Calculated properties

- Hg1 La1 Y1 Zn1 (F-43m): DFT-HSE06 mean density of states in a window of roughly ±0.2 eV centred on EF 0.878 states/eV per atom, average Fermi velocity 3.402 10⁵ m/s, polycrystalline shear modulus in the Voigt-Reuss-Hill approximation 26.18 GPa, Young's modulus E in the Hill approximation 68.21 GPa, elastic constant C11 82.60 GPa, elastic constant C12 45.16 GPa
- GaAlP2 (R-3m), +2% biaxial strain in the (0001) plane: DFT-PBEsol lowest zone-center optical phonon frequency (negative if imaginary) 57.76 1/cm
- Au1 K1 Si2 (P4/mmm): optPBE-vdW lowest zone-center optical phonon frequency (negative if imaginary) -37.39 1/cm
- Se2 Zr1 (R-3m): r²SCAN+D3(BJ) a 3.789 Å, lattice parameter c 18.98 Å, D_calc 5.258 g/cm^3, average nearest-neighbor distance ⟨dNN⟩ 2.690 Å, mean interatomic distance between zirconium and its 6 nearest neighbouring atoms 2.690 Å [lab value: Se2 Zr1 (hexagonal, P-3m1): density 5.48 g/cm³]
- BaSr2Al2MoO9 (P-3m1): PET-MAD-S 1.6+D3(BJ) (machine-learned potential) volume 11.5 A^3/atom
- gray antimony (Sb), shear strain of +2.25% between the [1-100] and [0001] directions: DFT-r2SCAN average nearest-neighbor distance ⟨dNN⟩ 2.915 Å, min. Sb–1NN distance 2.915 Å, maximum first-shell bond length around antimony 2.925 Å
- C1 Cu1 N1 (P6mm): AFQMC crystal binding energy relative to isolated atoms 5.042 eV atom⁻¹
- K1 Li1 O2 Zn1 (P3m1): DFT-HSE06 calculated VBM–CBM gap 3.36 eV
- Mg4 Se1 Te3 (Pm): PET-OMat-S (machine-learned potential) lowest zone-center optical phonon frequency (negative if imaginary) 38.66 1/cm
- La1 Mg1 (P4/nmm): DFT (LDA) E_form -0.02 eV atom⁻¹ [lab value: La1 Mg1 (ζ): formation enthalpy -18 kJ/mol]
- chalcopyrite CuBSe2, (001) plane strained biaxially by +1.5%: TASK calculated VBM–CBM gap 2.03 eV
- Ga2 Mg1 Sr1 Zn2 (P-3m1): r²SCAN+SOC mean density of states in a window of roughly ±0.2 eV centred on EF 0.340 states/eV per atom